Calculated properties

According to HSE03, Cu3Ga (Pm-3m) has a density of states within about 0.4 eV of the Fermi level of 0.260 states/eV per atom.